RPBE//rev-vdW-DF2 run on Rh(hfac)(CO)2 adsorbed on Rh(211) precovered with 1.1 hfac per nm², 1.78 nm² cell, hfac: hexafluoroacetylacetonate (remark: the same calculation in rev-vdW-DF2 missed its lab check on clean surfaces; it binds differently on the clean surface) finished: change in adsorption energy from the clean surface (positive if weaker) = 2.02 eV
r2SCAN on PBEsol geometries run on cubic Nb (Im-3m), vanadium replacing niobium at the pure edge (1/2)⟨111⟩ dislocation, b = 1/2⟨111⟩, line direction ⟨112⟩, slip plane (110), defect spacing of 8.0 Å along the line (remark: this method missed its lab check in other metals; relaxed with another moment than this method's) finished: binding energy to the dislocation (positive if they attract) = 0.39 eV
TASK on r2SCAN geometries run on hydrogen-doped Ga2O3 in the α (R-3c) phase (H on 2.08% of O sites, 1.3×10²¹ H atoms per cm³), periodic dopants in charge state q = 0, undoped lattice parameters from r2SCAN, w/o SOC (remark: not checked against measurements) finished: number of free electrons per dopant = 1
r2SCAN+rVV10 run on α-cristobalite SiO2(101) slab bearing 4.9 single silanols (≡Si-OH) per square nanometer of surface, gain peak (mostly the O-H stretch of hydrogen-bonded OH bonded to Si) in the infrared difference spectrum (after less before, reacting groups only, field normal to the surface, 20 cm-1 line width) of the step In-O-H* + HfCl4 → In-O-HfCl3* + HCl (earlier: InMe3 binds at O-H and loses Me as CH4, then H2O replaces the grafted group's Me with OH, releasing CH4 (twice)), cell area 1.6 nm² (remark: not checked against measurements; the product may have lower forms) finished: infrared intensity gained (per cell, as that of one line of the same height) = 450 km/mol
r2SCAN meta-GGA run on O interstitial defect in amorphous In2O3, site whose q = 0 relaxed structure is a peroxide, In–O distances 2.12 and 2.20 Å to one O and 2.17 and 2.21 Å to its partner, n-type limit with E_F at the CBM, ½O2 reservoir (remark: a learned potential made the glass; not checked against measurements, and a related check on crystals missed; a single hole may be bound too weakly; one site in one model; includes a lasting rearrangement of the glass) finished: formation energy (charge -1) = 0.03 eV
HSE06 hybrid DFT run on monoclinic ZrO2 (P21/c), Ga on Zr's site next to a vacancy of O, charge +2, spin 1/2, on the O site with 3 Zr at a mean 2.09 Å, about C1 symmetry, nucleus: Zr with 6 O at 2.02 to 2.20 Å, 2.18 Å from the atom with the most spin (remark: the isotropic part lacks core polarization) finished: axial ⁹¹Zr hyperfine coupling b (A∥ = a + 2b) = 0.58 MHz
r2SCAN on r2SCAN+rVV10 geometries run on Ir(111), with a quarter layer of O in fcc hollows (2×2), C atom (bonded to H, C and 2 Co, and to Ir of the surface) of intact adsorbed dicobalt hexacarbonyl tert-butylacetylene, coverage 0.98 per nm² (remark: at best metastable, as a reacted form is lower) finished: Bader charge of C (ground state) = -0.46 e
r2SCAN+rVV10 run on Si(110) surface with all other sites capped by H, band of the scissor of GeH2 bonded to Ge and Si (one mode per cell) at the reacting site after the step Ge2H6(g) → Ge2H5* + H* (at two bonded surface atoms (bare Si and bare Si)), cell area 1.3 nm² (remark: not checked against measurements; the product may have lower forms) finished: infrared intensity (per cell, field normal to the surface) = 6.4 km/mol